Computed values

HSE06 on r2SCAN geometries predicts that an O atom (bonded to 2 In, 1 Ga and 1 Zn; 3.12 Å from the defect) at interstitial H (charge -1; as a hydroxyl; nearest metals Zn at 2.3 Å, In at 2.5 Å, In at 2.6 Å, In at 2.7 Å and In at 2.9 Å) in a-InGaZnO4 model prepared by cooling at 270 K/ps (remark: such values missed their lab check; a learned potential made the glass; metals trap two of the electrons, and in HSE06 such forms are almost never as stable as charge +1) has a ¹⁷O quadrupole coupling C_Q (eQV_zz/h) of 2.35 MHz.